First-principles data

| crystal | case | functional | remark | result |
|---|---|---|---|---|
| a-SiC:H (42 at.% H, Si40C44H60) | reaction Si-Si + HBr → Si-Br + H-Si of one molecule with one Si-Si bond, for cleavage of one typical 2.39 Å bond between the Si under attack (bound to 1 H, 2 C, 1 Si) and the departing Si (bound to 2 C, 2 Si, at 95°, 115° and 130° to that bond) | r2SCAN on r2SCAN+rVV10 geometries | barely checked against measurements; the glass is a bond-switching model; probably about 0.2 eV too low, to judge by coupled cluster on molecules; the highest of 2 saddles | transition state energy ETS (referenced to the free gas and pristine glass) 2.73 eV; activation energy relative to the molecule's lowest-energy state next to the bond 1.84 eV |
| amorphous Si3N4 with NH2 and NH surface densities of 4.3 and 4.3 nm⁻² | etch step (*N)3SiF + HCl(g) → (*N)2SiClF + *NH (HCl breaking the Si-N back bond), reacting Si: initial d(Si-F) = 1.60 Å, d(Si-N) = 1.73, 1.76, 1.78 Å, 1.73 Å bond broken, 1.16 nm² supercell | RPBE//r2SCAN+rVV10 | r2SCAN+rVV10 missed its lab check on barriers; a higher saddle may lie on the way; a lower path may exist; its edge-sharing tetrahedra may be unusually reactive; one patch of a glass that a learned potential made; one site of one small amorphous model; the surface is metastable, as it has a lower form | transition-state energy minus the sum of the isolated reactant energies 0.97 eV |
| amorphous SrTiO3 network | reaction Sr-O + H2 → Sr-H + H-O of one molecule with one Sr-O bond, a single bond of length 2.54 Å selected for low TS energy, target Sr bound to 7 O, departing O bound to 1 Ti plus 3 Sr at 100°, 104° and 146° from the bond | PBE0-D3(BJ) on r2SCAN+rVV10 geometries | barely checked against measurements; a learned potential made the glass; other bonds change too; probably about 0.2 eV too low, to judge by coupled cluster on molecules; the search is unsure in glasses with a metal; reducing the cations instead may be far more favourable; the attacked bond doesn't fully break | transition state energy ETS (referenced to the free gas and pristine glass) 0.14 eV |
| amorphous GeS2 network | reaction Ge-S + HBr → Ge-Br + H-S of one molecule with one Ge-S bond, attack on the Ge of an GeS4 unit at one 2.21 Å bond chosen for a low saddle point, leaving S shared by 2 Ge with a bridging angle of 99° | PBE0-D3(BJ) on r2SCAN+rVV10 geometries | barely checked against measurements; a learned potential made the glass; probably about 0.2 eV too low, to judge by coupled cluster on molecules; the attacked bond doesn't fully break | transition state energy ETS (referenced to the free gas and pristine glass) 0.03 eV; activation energy relative to the molecule's lowest-energy state next to the bond 0.54 eV |
| amorphous SiO2 with one OH group to six Si (modelled as Si36O75H6) | reaction Si-O + H2S → Si-SH + H-O of one molecule with one Si-O bond, lowest found in a search over such bonds | r2SCAN+rVV10 | barely checked against measurements; the glass is a bond-switching model; probably about 0.2 eV too low, to judge by coupled cluster on molecules | transition state energy ETS (referenced to the free gas and pristine glass) 0.95 eV |
| amorphous As2Se3 | reaction As-As + HF → As-F + H-As of one molecule with one As-As bond, at one 2.57 Å bond picked for a low product, with the attacked As bonded to 2 Se and 1 As, and the leaving As to 2 Se and 1 As at angles of 97° and 98° to the bond | PBE0-D3(BJ) on r2SCAN+rVV10 geometries | barely checked against measurements; a learned potential made the glass; other bonds change too; probably about 0.2 eV too low, to judge by coupled cluster on molecules; a higher saddle may lie on the way | transition state energy ETS (referenced to the free gas and pristine glass) 1.61 eV; activation energy relative to the molecule's lowest-energy state next to the bond 1.88 eV |
| amorphous MgSiO3 network | reaction Mg-O + H2 → Mg-H + H-O of one molecule with one Mg-O bond, at one 1.91 Å bond chosen for a low-lying TS, where the attacked Mg has 5 O neighbors and the leaving O has 1 Si and 2 Mg, at 88° and 170° to the bond | r2SCAN on r2SCAN+rVV10 geometries | barely checked against measurements; a learned potential made the glass; other bonds change too; probably about 0.2 eV too low, to judge by coupled cluster on molecules; the search is unsure in glasses with a metal; the attacked bond doesn't fully break | transition state energy ETS (referenced to the free gas and pristine glass) 1.35 eV; activation energy relative to the molecule's lowest-energy state next to the bond 1.34 eV |
| amorphous InGaZnO4 network | reaction Ga-O + NH3 → Ga-NH2 + H-O of one molecule with one Ga-O bond, for a representative 1.84 Å bond between the Ga under attack (bound to 4 O) and the leaving-group O (bound to 2 Ga and 1 Zn, at 111° and 113° to the bond) | rev-vdW-DF2 on r2SCAN+rVV10 geometries | barely checked against measurements; a learned potential made the glass; other bonds change too; probably about 0.2 eV too low, to judge by coupled cluster on molecules; the search is unsure in glasses with a metal; the attacked bond doesn't fully break | transition state energy ETS (referenced to the free gas and pristine glass) 2.87 eV |
| (01-12) facet of InF3 | ligand transfer F* + Ga(CH3)3 → CH3* + GaF(CH3)2, which hands CH3 to a top In atom (originally bonded to 6 F), 1.17 nm^2 surface supercell | rev-vdW-DF2//r2SCAN+rVV10 | r2SCAN+rVV10 missed its lab check on barriers; a higher saddle may lie on the way; the barrier may be largely the molecule's release from another site; the saddle may be that of another motion | relative energy of the transition state, with the separated reactants as zero -0.64 eV; reverse activation barrier relative to the adsorbed products 0.62 eV |
| Si0.5Ge0.5(100)-2×1 capped with one Cl per dimer atom | etch step Cl(g) → Cl (on the site's own Ge), with none of the surface's bonds parted, though Ge-Ge is stretched to 3.0 Å (the first reaction of Cl• near the Ge-Si dimer bond of (*Ge)2(*SiCl)GeCl), Ge site with starting neighbours Cl 2.16 Å, Ge 2.44 Å, Ge 2.45 Å, Si 2.47 Å, cell area 1.22 nm² | RPBE//r2SCAN+rVV10 | r2SCAN+rVV10 missed its lab check on barriers; another bond may react more easily; its electronic state is in doubt; one random arrangement of the alloy; semilocal DFT tends to lower or remove radicals' barriers; the etchant has already bound at the start; the saddle may be that of another motion; without the halogen atom's spin-orbit coupling | relative energy of the transition state, with the separated reactants as zero -0.78 eV |
| hydroxylated (101) surface of α-cristobalite SiO2, 4.9 OH nm⁻², all single silanols | reaction O-La(iPrCp)2* + O3 → O-La(iPrCp)(iPrCpO3)* (oxidant's insertion; following O-H* + La(iPrCp)3 → O-La(iPrCp)2* + iPrCpH; the grafted La is bonded to two O and two OH of the surface), periodic surface cell, 1.63 nm² | r2SCAN+rVV10 | not checked against measurements; a barrierless path may exist; a higher saddle may lie on the way; one determinant describes ozone poorly; the reference surface relaxed to a lower form | ΔE‡ measured from the infinitely separated reactants -0.02 eV |
| amorphous GeO2 | reaction Ge-O + CH3OH → Ge-OCH3 + H-O of one molecule with one Ge-O bond, at one 1.76 Å bond picked as typical, with the attacked Ge bonded to 4 O, and the leaving O to 2 Ge at an angle of 116° to the bond | r2SCAN+rVV10 | barely checked against measurements; a learned potential made the glass; probably about 0.2 eV too low, to judge by coupled cluster on molecules; the highest of 2 saddles; a higher saddle may lie on the way | transition state energy ETS (referenced to the free gas and pristine glass) 0.80 eV; activation energy relative to the molecule's lowest-energy state next to the bond 0.88 eV |
| amorphous Nb2O5 network | reaction Nb-O + HF → Nb-F + H-O of one molecule with one Nb-O bond, representative scissile bond of 1.9 Å, attacked Nb center 6-fold coordinated by O, departing O 3-fold by Nb, angled 106° and 131° from that bond | r2SCAN on r2SCAN+rVV10 geometries | barely checked against measurements; a learned potential made the glass; probably about 0.2 eV too low, to judge by coupled cluster on molecules; the search is unsure in glasses with a metal; the attacked bond doesn't fully break | transition state energy ETS (referenced to the free gas and pristine glass) 0.31 eV |
| amorphous Zn2SiO4 | reaction Zn-O + H2 → Zn-H + H-O of one molecule with one Zn-O bond, at one 2.01 Å bond picked for a low product, with the attacked Zn bonded to 5 O, and the leaving O to 1 Si and 2 Zn at angles of 95° and 140° to the bond | PBE0-D3(BJ) on r2SCAN+rVV10 geometries | barely checked against measurements; a learned potential made the glass; other bonds change too; probably about 0.2 eV too low, to judge by coupled cluster on molecules; the search is unsure in glasses with a metal; reducing the cations instead may be far more favourable | transition state energy ETS (referenced to the free gas and pristine glass) 0.99 eV; activation energy relative to the molecule's lowest-energy state next to the bond 1.12 eV |
| phosphorus-doped oxide (PSG) with 1 P per 8 Si (Si32P4O74 cell) | reaction P=O + H2 → P(H)-OH of one molecule with one P=O bond, mean value for 3 representative bonds | r2SCAN on r2SCAN+rVV10 geometries | barely checked against measurements; the glass is a bond-switching model; probably about 0.2 eV too low, to judge by coupled cluster on molecules | transition state energy ETS (referenced to the free gas and pristine glass) 2.28 eV; activation energy relative to the molecule's lowest-energy state next to the bond 2.31 eV |
| amorphous Si52N56H16 (a model of Si-rich SiN:H at 13 at.% H concentration) | reaction Si-N + HCl → Si-Cl + H-N of one molecule with one Si-N bond, lowest value found among bonds of this type | PBE0-D3(BJ) on r2SCAN+rVV10 geometries | barely checked against measurements; the glass is a bond-switching model; probably about 0.2 eV too low, to judge by coupled cluster on molecules; the attacked bond doesn't fully break | transition state energy ETS (referenced to the free gas and pristine glass) -0.30 eV |